NaCl-type ZrAs, after r2SCAN structural relaxation
functional: DFT (r2SCAN)
remark: the lattice has imaginary phonons at 295 K in one or more functionals
Sharvin conductance per unit area through the (001) plane: 0.639 ×10¹⁵ S/m²
Sharvin conductance per unit area through the (110) plane: 0.732 ×10¹⁵ S/m²
Sharvin conductance per unit area through the (111) plane: 0.777 ×10¹⁵ S/m²

WRh3 [P6_3/mmc, #194]
functional: RPBE
remark: not checked against measurements
Sharvin conductance per unit area through the (0001) plane: 0.757 ×10¹⁵ S/m²
Sharvin conductance per unit area through the (10-10) plane: 0.626 ×10¹⁵ S/m²
Sharvin conductance per unit area through the (11-20) plane: 0.619 ×10¹⁵ S/m²
Sharvin conductance per unit area through the (10-11) plane: 0.770 ×10¹⁵ S/m²
orientation-averaged ballistic conductance per unit area: 0.718 ×10¹⁵ S/m²